the RPA on formation and cohesion (on r2SCAN's orbitals) gives Co3Si in P6_3/mmc (remark: from ferromagnetic hcp Co) a formation energy by the RPA of -0.143 eV per atom.
DFT-r2SCAN predicts that Cu2Mn3TiS8 in R-3m has a density of 4.03 g/cm³, an energy above competing phases of 5 meV/atom, a cohesive energy of 4.20 eV/atom and a states at Fermi level of 0.39 per eV per atom.
DFT-r2SCAN gives Y5Sb4 in I4/m a magnetic moment of 0.00 μB per atom.
DFT-r2SCAN predicts that YAP (AlYO3) has a calculated gap's slope with the logarithm of the volume of -1.58 eV, a gap's slope with pressure of 7.6 meV per GPa and a calculated least direct gap's slope with the logarithm of the volume of -1.21 eV.
r2SCAN0 predicts that monoclinic MoO2 has a formation energy of -2.07 eV per atom. In experiments on it, the formation enthalpy is -588.9 kJ/mol (298 K).
DFT-r2SCAN predicts that Au2Ta in P6/mmm has a volume of 17.1 Å³ per atom.
DFT-r2SCAN gives RbCO2F in Pnma a calculated band gap of 5.92 eV.
DFT-r2SCAN predicts that Cu4MnS4 in P-43m has a formation energy of -0.44 eV per atom.
DFT-r2SCAN gives Zn3Sr2Si in Imm2 a shear modulus of 24 GPa and a Young's modulus of 61 GPa.
DFT-PBEsol gives CoP3 in Im-3 (compare: elements) a band gap in PBEsol of 0.00 eV. Experimentally, it has a band gap of 0.43 eV (skutterudite, 298 K).
DFT-r2SCAN predicts that HfSe in P-6m2 has a density of 11.09 g/cm³ and a states at Fermi level of 0.06 per eV per atom.
r2SCAN+rVV10 gives InSrI3 in Cmcm a volume of 41.9 Å³ per atom.